DFT results

DFT-r2SCAN gives tetragonal ordered Ba$_{0.5}$Sr$_{0.5}$ZrO$_3$ (P4/mmm) ((001) biaxial strain, ε = +2%) an ε$_{zz}$ (z normal to the (001) plane) of -0.921 %.
DFT-PBEsol gives tetragonal PdNi$_6$Al (P4/mmm) ((001) biaxial strain, ε = -0.8%) an ε$_{zz}$ (z normal to the (001) plane) of 1.040 %.
DFT-PBEsol gives PtPd2NiSi4 (P4mm) (-3.6% biaxial strain in the (001) plane) an ε$_{zz}$ (z normal to the (001) plane) of 3.483 %.
DFT-PBEsol gives β-SrSi$_2$ ((001) biaxial strain, ε = -0.75%) an ε$_{zz}$ (z normal to the (001) plane) of 0.268 %.